{"formula": "Y4Mg3Pt2", "sg": "#10", "xc": "r2SCAN meta-GGA", "reflectance at a wavelength of 450 nm [%]": 48, "reflectance at a wavelength of 550 nm [%]": 53, "reflectance at a wavelength of 633 nm [%]": 54, "reflectance at a wavelength of 650 nm [%]": 54}
{"formula": "Pt2CuSn", "sg": "#139", "xc": "r2SCAN meta-GGA", "reflectance at a wavelength of 450 nm [%]": 47, "reflectance at a wavelength of 550 nm [%]": 47, "reflectance at a wavelength of 633 nm [%]": 51, "reflectance at a wavelength of 650 nm [%]": 52}
{"formula": "HfWCr4", "sg": "#216", "xc": "r2SCAN meta-GGA", "reflectance at a wavelength of 450 nm [%]": 63, "reflectance at a wavelength of 550 nm [%]": 66, "reflectance at a wavelength of 633 nm [%]": 65, "reflectance at a wavelength of 650 nm [%]": 65}
{"formula": "PdSi3As2", "sg": "#1", "xc": "r2SCAN meta-GGA", "reflectance at a wavelength of 450 nm [%]": 50, "reflectance at a wavelength of 550 nm [%]": 51, "reflectance at a wavelength of 633 nm [%]": 50, "reflectance at a wavelength of 650 nm [%]": 50}
{"formula": "ScZrPd2Sn2", "sg": "#160", "xc": "r2SCAN meta-GGA", "reflectance at a wavelength of 450 nm [%]": 51, "reflectance at a wavelength of 550 nm [%]": 45, "reflectance at a wavelength of 633 nm [%]": 42, "reflectance at a wavelength of 650 nm [%]": 43}
{"formula": "Sc5Pt2As", "sg": "I4/mcm", "xc": "r2SCAN meta-GGA", "reflectance at a wavelength of 450 nm [%]": 35, "reflectance at a wavelength of 550 nm [%]": 42, "reflectance at a wavelength of 633 nm [%]": 49, "reflectance at a wavelength of 650 nm [%]": 52}
{"formula": "Zr4RhSi", "sg": "#97", "xc": "r2SCAN meta-GGA", "reflectance at a wavelength of 450 nm [%]": 52, "reflectance at a wavelength of 550 nm [%]": 55, "reflectance at a wavelength of 633 nm [%]": 64, "reflectance at a wavelength of 650 nm [%]": 65}
{"formula": "Ba2W2N5", "sg": "#12", "xc": "r2SCAN meta-GGA", "reflectance at a wavelength of 450 nm [%]": 28, "reflectance at a wavelength of 550 nm [%]": 26, "reflectance at a wavelength of 633 nm [%]": 27, "reflectance at a wavelength of 650 nm [%]": 27}
{"formula": "Hf2ZrGaN", "sg": "Cmcm", "xc": "r2SCAN meta-GGA", "reflectance at a wavelength of 450 nm [%]": 45, "reflectance at a wavelength of 550 nm [%]": 47, "reflectance at a wavelength of 633 nm [%]": 49, "reflectance at a wavelength of 650 nm [%]": 49}
{"formula": "Sc2AgSn", "sg": "P4/mmm", "xc": "r2SCAN meta-GGA", "reflectance at a wavelength of 450 nm [%]": 41, "reflectance at a wavelength of 550 nm [%]": 41, "reflectance at a wavelength of 633 nm [%]": 41, "reflectance at a wavelength of 650 nm [%]": 42}
{"formula": "V3MoB4", "sg": "#25", "xc": "r2SCAN meta-GGA", "reflectance at a wavelength of 450 nm [%]": 46, "reflectance at a wavelength of 550 nm [%]": 52, "reflectance at a wavelength of 633 nm [%]": 57, "reflectance at a wavelength of 650 nm [%]": 58}
{"formula": "GeNb2Se6", "sg": "C2/m", "xc": "r2SCAN+rVV10", "reflectance at a wavelength of 450 nm [%]": 37, "reflectance at a wavelength of 550 nm [%]": 36, "reflectance at a wavelength of 633 nm [%]": 37, "reflectance at a wavelength of 650 nm [%]": 38}
{"formula": "Ca2AlSn2", "sg": "#12", "xc": "r2SCAN meta-GGA", "reflectance at a wavelength of 450 nm [%]": 55, "reflectance at a wavelength of 550 nm [%]": 50, "reflectance at a wavelength of 633 nm [%]": 49, "reflectance at a wavelength of 650 nm [%]": 50}
{"formula": "MgRhIn3", "sg": "#63", "xc": "r2SCAN meta-GGA", "reflectance at a wavelength of 450 nm [%]": 63, "reflectance at a wavelength of 550 nm [%]": 64, "reflectance at a wavelength of 633 nm [%]": 67, "reflectance at a wavelength of 650 nm [%]": 68}
{"formula": "YSc2Pd4Ga", "sg": "R-3m", "xc": "r2SCAN meta-GGA", "reflectance at a wavelength of 450 nm [%]": 39, "reflectance at a wavelength of 550 nm [%]": 45, "reflectance at a wavelength of 633 nm [%]": 56, "reflectance at a wavelength of 650 nm [%]": 58}
{"formula": "LaNbN2", "sg": "Pnma", "xc": "r2SCAN meta-GGA", "reflectance at a wavelength of 450 nm [%]": 30, "reflectance at a wavelength of 550 nm [%]": 42, "reflectance at a wavelength of 633 nm [%]": 41, "reflectance at a wavelength of 650 nm [%]": 41}